Calculated properties

| Compound | Space group | System | Functional | Remark | Result |
|---|---|---|---|---|---|
| bismuth tantalate | P1̄ | rhenium replacing tantalum (ReTa) (site 1 of 2), on 1 of 4 sublattice sites | TASK | - | total spin moment ms of the cell 2 μ_B; maximum atom-resolved spin moment 1.743 μ_B |
| MgVO3 | Cmcm | Ru substituting for V, 1 in 6 | vdW-DF | - | total spin moment ms of the cell 7 μ_B; maximum atom-resolved spin moment 1.334 μ_B |
| ilmenite-type magnesium metagermanate | R3̄ | tungsten replacing magnesium (WMg), on 1 of 8 sublattice sites | r2SCAN | doubtful: the moment doesn't fit the electron count, so bands are partly filled on this k-mesh | total spin moment ms of the cell 2.519 μ_B; maximum atom-resolved spin moment 2.067 μ_B |
| H4CuBO4Cl | P4/n | neutral Cl-on-Cu antisite, 44-atom cell | TASK | doubtful | total spin moment ms of the cell 4 μ_B |